DFT results

| Crystal | Symmetry | Case | Method | Result | measured |
|---|---|---|---|---|---|
| Ba2SnTiO6 | Amm2 | +1% biaxial strain in the (001) plane | DFT (PBEsol) | energy difference ΔE with respect to the unstrained lattice 2.494 meV/atom; avg. in-plane stress (+ = tension) 3.078 GPa | - |
| hexagonal diamond Si | P6₃/mmc | - | GFN1-xTB (tight binding) | stiffness matrix element C33 171.1 GPa; stiffness matrix element C44 34.59 GPa; νH 0.271; HV (empirical estimate) 6.768 GPa; speed of sound (longitudinal, polycrystalline) 8.208 km s⁻¹; shear sound speed (polycrystalline) 4.601 km s⁻¹ | Si (Fd-3m): Poisson's ratio 0.23 (substrate, approximate), microindentation hardness 1150 kgf/mm², transverse speed of sound 5.41 km/s; Si (cubic, Fd-3m): longitudinal speed of sound 9 km/s |
| RuCoNi₂Si₈ | P2/m | -3% biaxial strain in the (001) plane | PET-OMat-S (machine-learned potential) | average volume per atom 13 Å3/atom | - |
| InBr₃ | - | sheet | DFT (PBE) | ionization potential 7.4 eV | - |
| bcc Mo | - | - | SCAN | electronic DOS in a window of about ±0.2 eV centered on the Fermi energy 0.558 states/eV per atom; average band velocity magnitude at EF 8.482 10⁵ m/s | - |
| Sn₆PbSi₃ | Cm | -4.5% uniaxial strain along [100], other dimensions held | DFT (PBE) | electronic DOS in a window of about ±0.2 eV centered on the Fermi energy 0.040 states/eV per atom | - |
| PbSnBr₆ | R3 | - | PBEsol+D3(BJ) | directionally averaged hole effective mass (harmonic mean) 1.347 m₀ | - |
| Si₂CO₆ | C222 | - | hybrid DFT (HSE06) | calculated direct band gap 7.952 eV | - |